Simulation summary

Sn4Si4C5Ge3 (space group P3m1), +2.4% biaxial strain in the (0001) plane, other dimensions held by rev-vdW-DF2 (remark: doubtful) -> energy relative to the unstrained cell 13.08 meV/atom
AgNbS3 (space group R3c), +1.2% uniaxial strain along [1-100] by MACE-MPA-0+D3(BJ) (machine-learned potential) -> energy relative to the unstrained cell -12.52 meV/atom, uniaxial stress, positive in tension 0.848 GPa
MoSeTe (space group P63mc), -1.6% biaxial strain in the (0001) plane by PBE+D3(BJ) -> energy relative to the unstrained cell 7.093 meV/atom, mean in-plane stress, positive in tension -3.190 GPa
Ga5As4Sb (space group Cm), +3% uniaxial strain along [010], other dimensions held by DFT-PBEsol (remark: doubtful) -> energy relative to the unstrained cell 7.806 meV/atom
Sn4GeSi3 (space group Pmm2), +1.2% biaxial strain in the (010) plane by DFT-r2SCAN -> energy relative to the unstrained cell 3.067 meV/atom, mean in-plane stress, positive in tension 1.551 GPa
Zn7S6Se (space group Imm2), -1.5% biaxial strain in the (001) plane by MACE-MPA-0 (machine-learned potential) -> energy relative to the unstrained cell 2.270 meV/atom, mean in-plane stress, positive in tension -1.188 GPa
CaMg2Sb2 (space group P-3m1), +1.2% biaxial strain in the (10-10) plane by DFT (LDA) -> energy relative to the unstrained cell 2.139 meV/atom, mean in-plane stress, positive in tension 1.038 GPa
Pb2Ge2Se3Te3 (space group Cm), +1.5% uniaxial strain along [010] by PET-OMat-S (machine-learned potential) -> energy relative to the unstrained cell 0.421 meV/atom, uniaxial stress, positive in tension 0.318 GPa
ordered GeS0.5Se0.5, isolated sheet, +4% biaxial strain in its plane by DFT-PBEsol -> energy relative to the unstrained cell 21.48 meV/atom, mean in-plane stress, positive in tension 2.090 N/m
ordered MgS0.5Se0.5 (space group P-4m2), +1.6% uniaxial strain along [001], other dimensions held by DFT (LDA) -> energy relative to the unstrained cell 1.256 meV/atom, uniaxial stress, positive in tension 1.031 GPa
lithium hexafluoroaurate (space group R-3), -1.6% biaxial strain in the (0001) plane by DFT-r2SCAN -> energy relative to the unstrained cell 0.725 meV/atom, mean in-plane stress, positive in tension -0.642 GPa
Ta5Ge3 (space group I4/mcm), -1% biaxial strain in the (001) plane by PET-OMAD-S (machine-learned potential) -> energy relative to the unstrained cell 3.552 meV/atom, mean in-plane stress, positive in tension -3.550 GPa
monoclinic hafnia (space group P21/c), -1.5% uniaxial strain along [010] by PET-OMAD-S (machine-learned potential) -> energy relative to the unstrained cell 1.990 meV/atom, uniaxial stress, positive in tension -3.363 GPa
Si4C3Ge (space group P63mc), -3% uniaxial strain along [0001] by PET-OMat-S (machine-learned potential) -> energy relative to the unstrained cell 14.33 meV/atom, uniaxial stress, positive in tension -12.11 GPa
anti-NiAs-type niobium mononitride, +0.8% biaxial strain in the (0001) plane by MACE-MPA-0 (machine-learned potential) -> energy relative to the unstrained cell 2.304 meV/atom, mean in-plane stress, positive in tension 4.241 GPa
α-quartz silicon dioxide (space group P3121), -2.4% biaxial strain in the (0001) plane by PET-OMat-S (machine-learned potential) -> energy relative to the unstrained cell 4.722 meV/atom, mean in-plane stress, positive in tension -2.394 GPa
ordered Sn0.5Ge0.5O2 (space group Cmmm), -1.2% uniaxial strain along [010] by DFT-PBEsol -> energy relative to the unstrained cell 2.139 meV/atom, uniaxial stress, positive in tension -5.082 GPa
GaAlSb2 (space group P3m1), -0.5% biaxial strain in the (10-10) plane by PET-OMAD-S (machine-learned potential) -> energy relative to the unstrained cell 0.445 meV/atom, mean in-plane stress, positive in tension -0.495 GPa
KLaSn2O6 (space group P4/mmm), +2.4% biaxial strain in the (001) plane by RPBE+D3 -> energy relative to the unstrained cell 12.99 meV/atom, mean in-plane stress, positive in tension 6.019 GPa
NbSSe, isolated sheet, +1.5% biaxial strain in its plane by PET-OMat-S (machine-learned potential) -> energy relative to the unstrained cell 5.439 meV/atom, mean in-plane stress, positive in tension 1.606 N/m
ScInAl4N6 (space group Cm), +1.5% biaxial strain in the (010) plane by DFT-PBEsol -> energy relative to the unstrained cell 4.608 meV/atom, mean in-plane stress, positive in tension 4.556 GPa
magnesium aluminum oxide (space group Imma), +2.4% biaxial strain in the (010) plane by r²SCAN+D4 -> energy relative to the unstrained cell 15.04 meV/atom, mean in-plane stress, positive in tension 10.57 GPa
ordered Mg2Zr0.5Ti0.5O4 (space group C2/m), +1.5% uniaxial strain along [001] by DFT-PBEsol -> energy relative to the unstrained cell 1.868 meV/atom, uniaxial stress, positive in tension 3.701 GPa
brookite titania, +1.8% shear strain between [010] and [001] by DFT-PBE -> energy relative to the unstrained cell 0.768 meV/atom, shear stress 1.239 GPa